FeSrO₄ in I4₁/amd by hybrid DFT (HSE06) => largest atomic moment 1.38 μB, magnetisation 0.00 T, lead of parallel spins over the best other order -8 meV per magnetic atom